With TASK, we obtain for V_O near the amorphous-Al2O3/ZnO(11-20) interface (at a depth of 0.8 Å in amorphous Al2O3 from interface 2, with 2 Al and 1 Zn nearest neighbors) (remark: one site in one model; shallow levels aren't counted; includes a wider rearrangement of the stack; a lower structure may be missing) a stable charge with the Fermi level at the VBM of ZnO of 2 e and a stable charge with the Fermi level at the CBM of ZnO of 0.00 e.